When an O vacancy near the interface of HfSiO4 on Si(001) (0.4 Å into the amorphous HfSiO4 from interface 1, the upper (001) face of Si against HfSiO4) is calculated with HISS (remark: one site in one model; a metastable level in HSE06; a lower structure may be missing; the same calculation in HSE06 missed its lab check), the transition level above valence band of Si (+2/+1) is 0.10 eV. When a Si vacancy near the interface of SiO2 on Si(111) (1.9 Å into the Si from interface 1, at a site bonded to 4 Si) is calculated with TASK (remark: one site in one model; a metastable level in HSE06; a nearby site is lower; a lower state of another sort isn't counted; the same calculation in HSE06 missed its lab check), the transition level above valence band of Si (0/-1) is 0.97 eV. We ran DFT-r2SCAN on a Si dangling bond (backed by three Si, a model of the Pb1 centre) with Sb in place of the Si near the interface of Si$_{4}$O$_{5}$N$_{2}$/Si(001) interface (z = 1.1 Å into Si, with z = 0 at interface 2) (remark: one site in one model; one charge is only metastable; the same calculation in HSE06 missed its lab check) and found that its transition level above valence band of Si (+2/+1) is -0.11 eV, its transition level above valence band of Si (+2/0) is -0.46 eV and its transition level above valence band of Si (+1/0) is -0.82 eV. We ran DFT-HSE06 on interstitial O near the HfO$_{2}$/Si(001) interface (0.6 Å into the Si from interface 2, the lower (001) face of Si against HfO2, bonded to 2 Si at charge 0, bonded to 1 Hf + 1 Si at charge -2) (remark: one site in one model; a metastable level; includes a wider rearrangement of the stack; its rebonding leaves an atom further out short of a bond; the defect moves or rebonds away from this site; its depth differs with its charge; this method missed its lab check) and found that its transition level above valence band of Si (-1/-2) is 1.12 eV, its transition level below conduction band of Si (-1/-2) is 0.01 eV, its transition level above valence band of amorphous HfO2 (-1/-2) is 3.98 eV and its transition level below conduction band of amorphous HfO2 (-1/-2) is 1.57 eV. When a near-interfacial V_Si center in a Si$_{3}$N$_{4}$-on-Si(111) stack (4.6 Å into the Si from interface 1, at a site bonded to 4 Si) is calculated with DFT-r2SCAN (remark: one site in one model; one charge is only metastable; a nearby site is lower; a lower state of another sort isn't counted; not converged with the cell's size; the same calculation in HSE06 missed its lab check), the transition level above valence band of Si (-1/-2) is 1.06 eV.